DFT results

Formula & Symmetry & System & Method & Remark & Average electron effective mass [m_e] & lab value \\
\hline
Pb$_{2}$SnTiO$_{6}$ & Pmm2 & - & DFT (PBE) & - & 0.83 & - \\
MgZnSi$_{4}$O$_{10}$ & Amm2 & - & DFT (PBEsol) & - & 0.41 & - \\
Na$_{3}$CuI$_{4}$ & P$\bar{4}$3m & - & DFT (PBE) & - & 0.31 & - \\
TiGeSi$_{2}$N$_{4}$O$_{2}$ & P1 & +2% uniaxial strain along [010] & DFT (PBEsol) & doubtful & 1.43 & - \\
ordered LaCl$_{1.5}$Br$_{1.5}$ & Pm & +5.4% shear strain between [010] and [001] & DFT (PBEsol) & doubtful & 4.06 & - \\
ordered Cd$_{0.5}$Zn$_{0.5}$Te & R3m & +1.12% shear strain between [1-100] and [11-20] & DFT (PBEsol) & - & 0.07 & - \\
PbSi$_{4}$C$_{5}$ & R3m & - & DFT (PBE) & - & 0.37 & - \\
GaPO$_{4}$ & I$\bar{4}$ & - & DFT (r2SCAN) & - & 0.55 & - \\
NbSbO$_{5}$ & Cc & - & optB88-vdW & - & 0.79 & - \\
ordered Sn$_{0.5}$Si$_{0.5}$O$_{2}$ & I4$_{1}$md & - & DFT (PBE) & - & 0.28 & - \\
VSeTe & - & sheet & DFT (PBE) & doubtful: the gap is so narrow that the bands may be inverted & 0.26 & - \\
ordered Mg$_{0.5}$Zn$_{0.5}$Se & Cm & -1.6% biaxial strain in the (100) plane & DFT (PBEsol) & - & 0.15 & - \\
Ga$_{7}$AlP$_{3}$As$_{5}$ & Cm & - & DFT (PBEsol) & - & 0.08 & - \\
anatase TiO2 & I41/amd & - & DFT (PBE) & - & 0.60 & electron mass 1 m_e (anatase, smallest effective mass, slightly oxygen-deficient) \\
W$_{2}$Mo$_{2}$S$_{7}$Se & P3m1 & -2% biaxial strain in the (0001) plane & DFT-LDA & - & 0.51 & - \\
ordered Sn$_{0.25}$Ge$_{0.75}$O$_{2}$ & C2/m & -1% uniaxial strain along [001] & DFT-LDA & - & 0.23 & - \\